Q: What does r2SCAN give for ordered W0.5Mo0.5N [#164] (biaxially strained by +3% in the (11-20) plane, cell otherwise fixed)?
A: The mean distance to the nearest neighbour is 2.207 Å, the shortest distance from N to its first shell of neighbours is 2.193 Å and the longest distance from N to its first shell of neighbours is 2.272 Å.

Task: estimate the PBEsol result for ordered YSc0.5In0.5N2 [#160] (shear strain of +1.5% between the [1-100] and [0001] directions).
Answer: mean distance to the nearest neighbour 2.327 Å, shortest distance from Sc to its first shell of neighbours 2.259 Å and longest distance from Sc to its first shell of neighbours 2.346 Å

Task: estimate the PBEsol result for SRO [#74] (biaxially strained by +3% in the (001) plane, cell otherwise fixed).
Answer: mean distance to the nearest neighbour 2.109 Å, shortest distance from Sr to its first shell of neighbours 2.493 Å and longest distance from Sr to its first shell of neighbours 2.605 Å

Q: What does r2SCAN give for Ti4Hf2CN [#164] (using the Ti4V2CN cell parameters)?
A: The mean distance to the nearest neighbour is 2.257 Å and the mean distance from the Hf site to its 12 nearest neighbours is 2.912 Å.